DFT-PBEsol gives ordered NaCdGe0.5Sn0.5 (#187) a theoretical bandgap energy of 0.00 eV. DFT-PBEsol predicts that C1 Sn1 (#186) has an electron band mass of 0.09 m₀. PBEsol+SOC gives Ag1 Co1 Pt4 Ru2 (#123) a net spin moment of 0.52 μB per atom. PET-OMat-S (machine-learned potential) predicts that ordered RbAu3Sn0.5Si0.5 (#160) has a formation energy per atom of -0.28 eV per atom. RS-DDH gives Cl (#64) a theoretical bandgap energy of 6.03 eV. DFT-PBEsol gives Ca1 Cu3 Pd1 Zn2 (#42) (+1.6% biaxial strain parallel to (001)) a density of states within about 0.2 eV of the Fermi energy of 0.368 states/eV per atom, an E_strain of 3.863 meV/atom and an average of the two in-plane principal stresses (tension taken as positive) of 2.616 GPa. DFT-PBEsol gives Ge3 Nb2 Ti2 (#166) a cell volume per atom of 17.5 Å3/atom. DFT-PBEsol predicts that H1 I2 Sc1 (#160) has an electron band mass of 1.03 m₀. SOGGA gives SrGaSiH (P3m1) (+2.4% biaxial strain in the (10-10) plane) a lowest zone-center optical phonon frequency (negative if imaginary) of 125.1 cm^-1. DFT (r2SCAN) gives Cu1 Mn7 N2 (#123) a net spin moment of 2.48 μB per atom. SevenNet-0 (machine-learned potential) predicts that InGa2Al2P5 (C2221) has a formation energy per atom of -0.47 eV per atom. DFT (r2SCAN) gives stannite Cu2ZnGeTe4 ([001], [100] shear strain component = +1.12%) an avg. NN distance r_NN of 2.577 Å, a shortest Cu–neighbor distance in the first coordination shell of 2.551 Å and a longest Cu–X distance (X = first-shell neighbor) of 2.557 Å. HSE06+D3 gives C20H14N4 (#2) (P = 1.5 GPa) a theoretical minimum direct band gap of 2.760 eV. AM05 gives Br6 Ga1 Y1 (#225) a cell volume per atom of 37.5 Å3/atom. DFT-PBEsol gives a sheet of Mo2 S6 W1 an electron affinity χ of 4.15 eV. DFT (r2SCAN) predicts that Br1 Cd1 Cl2 Rb1 (#123) (+2% strain applied along the [001] axis) has an electron band mass of 0.24 m₀. DFT (r2SCAN) gives N6 Sc8 Zr1 (#148) (P = 3 GPa) a unit-cell edge length a of 5.540 Å, a unit-cell edge length c of 23.56 Å, a mass density of 4.255 g/cm3, an avg. NN distance r_NN of 2.184 Å, a shortest Zr–neighbor distance in the first coordination shell of 2.283 Å and a longest Zr–X distance (X = first-shell neighbor) of 2.283 Å. DFT-PBEsol gives Al4 Ge2 Mn1 Y2 (#139) a net spin moment of 0.11 μB per atom. CHGNet 0.3.0 (machine-learned potential) predicts that Ta4SnC2As (P-6m2) (+2.4% biaxial strain in the (0001) plane, other dimensions held) (remark: doubtful: it relaxed to a cell whose proportions differ from the given one's by over 8%) has an E_strain of 10.07 meV/atom and an average of the two in-plane principal stresses (tension taken as positive) of 4.140 GPa. PET-OMAD-S (machine-learned potential) gives ordered Zr0.5Ti0.5AsSe (#12) a formation energy per atom of -1.02 eV per atom. PET-OMat-S (machine-learned potential) gives Ce2 Cu1 Ga3 Pd4 (#115) a compression modulus of 93 GPa. B3LYP predicts that GaBrF (P-1) has a theoretical bandgap energy of 3.96 eV. M06-2X gives Cs2Ba2AsSb (P4mm) a theoretical bandgap energy of 3.16 eV. DFT (LDA) gives Hg2 La1 Tl1 (#225) a cell volume per atom of 25.0 Å3/atom. rVV10 gives C22H10Cl4N2 (#2) (P = 2 GPa) (remark: doubtful) a hole effective mass m_h* harmonically averaged over directions of 1.696 m₀. MACE-MPA-0 (machine-learned potential) gives Ni2CuAl4 (R-3m) a cell volume per atom of 15.3 Å3/atom. DFT (r2SCAN) predicts that Li2 Mg1 Se4 Si1 (#121) has a theoretical minimum direct band gap of 2.902 eV. mBJ predicts that Ca1 Ge2 O6 Zn1 (#148) (remark: doubtful) has a hole effective mass m_h* harmonically averaged over directions of 2.954 m₀. GLLB-SC predicts that CH6BF4N3 (#160) (P = 2 GPa) (remark: doubtful) has a hole effective mass m_h* harmonically averaged over directions of 4.385 m₀. DFT-PBEsol gives Ag1 Ba1 Na1 Se2 (#67) an electron band mass of 0.15 m₀. r2SCAN+D3(BJ) gives Al2 Se5 (#12) a theoretical bandgap energy of 1.56 eV. DFT-PBEsol gives Co3 Mn2 Sn1 (#65) a theoretical bandgap energy of 0.00 eV.